Compound	Space group	Case	Theory	Remark	Surface energy [J/m2]
KMg2Cd2As3	R-3m	(0001) surface	r²SCAN	-	0.4
Ca2GaSbO6(111) surface	P21/c	-	r²SCAN	-	1.5
Ni7GeSi16(210) surface	Fm-3m	ISPIN = 1	r²SCAN	-	1.1
HfTa4Mo5	P4/mmm	(111) surface	r²SCAN	-	2.8
NdScSb(001) surface	I4/mmm	-	r²SCAN	-	0.8
Ta2Mo3Si(11-20) surface	P63/mmc	-	r2SCAN+rVV10	-	3.0
Mn2Pd4InSn(01-18) surface	R-3m	-	r²SCAN	-	1.2
ScSb15Br48(100) surface	Cm	-	r2SCAN+rVV10	-	0.2
RbAg7Ta4Nb4O24(100) surface	I4mm	-	r²SCAN	-	1.4
In2AlN3	Cmc21	(010) surface	r2SCAN+rVV10	-	1.9
Sr3Mg16(10-13) surface	P63/mmc	-	r²SCAN	-	0.8
BaCe2O4(101) surface	Pnma	-	r²SCAN	-	0.9
ZrRh36Sn23(01-12) surface	R3	-	r²SCAN	-	1.5
TiPdAu2(010) surface	Pmmn	-	r²SCAN	-	1.5
Zr4GaC2(131) surface	Cmcm	-	PBEsol	-	2.1
MnGe2Se4(101) surface	P21/m	-	r2SCAN+rVV10	-	0.3
Cu2HgSnTe3Se(021) surface	Cm	-	r²SCAN	-	0.3
CaCdPb(20-21) surface	P-62m	-	r²SCAN	-	0.7
PbZrO3(110) surface	I4/m	-	r²SCAN	-	0.3
CuSb(10-10) surface	P63/mmc	-	r²SCAN	-	0.4
Nb5W3(11-20) surface	R-3m	-	r²SCAN	-	2.7
C14 Ti2Ni3Si(10-10) surface	-	ISPIN = 1	PBEsol	-	2.6
K2Th2Se5(021) surface	Cmcm	-	r2SCAN+rVV10	may be polar	0.6
SrAu2Zn9(321) surface	I41/amd	-	r²SCAN	-	1.1
GaHf3N2(10-11) surface	P63/mmc	-	r2SCAN+rVV10	-	2.2
L12 Pd3Sn(111) surface	Pm-3m	-	LDA	-	1.6
La2Pd4Ga3(101) surface	Cmce	-	r²SCAN	-	1.1
CdSe2O5(001) surface	C2/c	-	r2SCAN+rVV10	-	0.4
Fe3In3Si2(10-1) surface	P-1	-	r²SCAN	perhaps lowered by a distortion	0.8
Ag16ScAl15Se8S24(112) surface	P1	-	r²SCAN	-	0.5
Ca5In2Sb6	Pbam	(110) surface	r2SCAN+rVV10	-	0.7
Ca3Ni4Ga4	I-43m	(100) surface, no spin	r²SCAN	-	1.4